According to r²SCAN, ErS on InAs(110) has an interface energy of 0.38 J m-2.
According to r2SCAN+rVV10, tetragonal CuInSe2(101)/tetragonal AgInS2(101) (remark: not checked against measurements) has a ΔEv (CuInSe2 relative to AgInS2) of 0.74 eV and a ΔEc (CuInSe2 relative to AgInS2) of -0.04 eV.
According to r2SCAN+rVV10, InSe(0001) (P63/mmc)/tetragonal Y2Ge2O7(100) has a work per unit area to separate the interface into two free surfaces of 0.38 J m-2, a shortest interfacial contact distance of 2.20 Å and an interface dipole of -0.10 eV.
At the HSE06 level, substitutional Se on Ge or Si sites at the Ge/Si(001) interface (incorporated dose: 1.69x10^14 at/cm2) shows an E(impurity at interface) − E(impurity in bulk Si) of 0.00 eV, an E(impurity at interface) − E(impurity in bulk Ge) of -0.11 eV and a partitioning energy (bulk Ge minus bulk Si) of 0.11 eV.
At the r2SCAN+rVV10 with HSE06 band edges level, monoclinic SrBi2O4(100)/monoclinic AlNbO4(110) shows a ΔEv (SrBi2O4 relative to AlNbO4) of 0.54 eV and a ΔEc (SrBi2O4 relative to AlNbO4) of -1.04 eV.
At the HSE06 level, an interfacial Al_Ge or Al_Si defect in the Si0.5Ge0.5/Si(110) heterostructure (incorporated dose: 1.19x10^14 at/cm2) (remark: the alloy is an ordered stand-in) shows an E(impurity at interface) − E(impurity in bulk Si) of -0.32 eV, a ΔE_seg (Si0.5Ge0.5 bulk → interface) of 0.04 eV and a dopant energy difference (Si0.5Ge0.5 interior minus Si interior) of -0.36 eV.
According to r2SCAN+rVV10, Fd-3m ScNi2(111) on Pm-3m VTc(111) has a work per unit area to separate the interface into two free surfaces of 4.15 J m-2, a shortest interfacial contact distance of 2.28 Å and a contact potential difference Φ(ScNi2) − Φ(VTc) of 0.75 eV.
According to r2SCAN+rVV10, P63/mmc PdTe(0001) on Fm-3m ZrO2(111) (remark: this method failed a lab check: work of separation) has a work per unit area to separate the interface into two free surfaces of 0.06 J m-2.